r²SCAN gives MoV (P4/nmm, tetragonal) (periodic 4/4 multilayer) an intrinsic resistivity at 300 K of 13 μΩ·cm.
GGA-PBEsol predicts that Ag2SnGeTe4 (Fmm2) has a cell volume per atom of 31 Å3/atom.
HSE06 predicts that Mg2NaRbAs2 (P4mm, tetragonal) (lattice parameters set to KNaMg2As2 values) has a calculated smallest direct gap of 1.691 eV.
GGA-PBEsol gives GaAlAgKS4 (I-4, tetragonal) an electron band mass of 0.24 m_e.